Calculated properties

Calculations on solid Cr(CH2SiMe3)4 (CH2SiMe3 has SMILES C[Si](C)(C)[CH2-]) (type: molecular crystal, space group: C2/c, Z (primitive): 2, model: ordered (actual crystal disordered)) with r²SCAN-D4//rev-vdW-DF2 (remark: the same calculation in rev-vdW-DF2 missed its lab check on differences between like compounds) yield a vibrationless sublimation energy Δ_subE at 0 K of 92.7 kJ/mol, a heat of sublimation at 298 K (approximated as static energy − 2RT) of 87.7 kJ/mol and a DFT-D4 dispersion term in the electronic sublimation energy of 87.4 kJ/mol.
Calculations on GaAs (F-43m) with Ge on 3.12% of the As sites (6.9×10²⁰ cm⁻³) (periodic array of neutral dopants, at the undoped r2SCAN lattice, no spin-orbit coupling) with LAK on r²SCAN geometries (remark: not checked against measurements) yield a distance of E_F below the VB edge (undoped host, equal number of holes, jellium countercharge) of 0.221 eV.